Simulation summary

LaYAu3 intermetallic in Cmcm was studied in r2SCAN, where its bulk modulus equals 84 GPa.
La6CoPd2 in P21/c was studied in r2SCAN, where its energy of formation equals -0.4 eV/atom.
Within r2SCAN+rVV10, Fe4GeC12O12S4 in P-1 is found to have a depth of the self-trapped electron's level of 0.95 eV and an electron self-trapping energy of 0.46 eV.
half-Heusler TiRhSn was studied in r2SCAN, where its density equals 7.71 g/cm³, its energy above competing phases equals 70 meV/atom, its cohesive energy equals 5.07 eV/atom and its states at Fermi level equals 0.87 per eV per atom.
Within HSE06, BeZnSn2As4 (beryllium zinc tin arsenide) in I-42m is found to have a volume of 24 Å³/atom.
Within DD-r2SCANH with spin-orbit coupling, Cs2HfO3 (cesium hafnium oxide) in Cmcm is found to have a computed band gap of 7.0 eV.
The (10-11) surface plane of ZnGeBiAs in R3m was studied in r2SCAN+rVV10 (remark: perhaps lowered by a distortion), where its surface energy equals 0.3 J/m2.
Within HSEsol, AgMg2AlTe4 (silver magnesium aluminum telluride) in I-42m is found to have a computed least direct gap of 2.63 eV, a computed band gap with spin-orbit coupling of 2.39 eV, a density of 4.58 g/cm³ and an energy above competing phases of 5 meV/atom.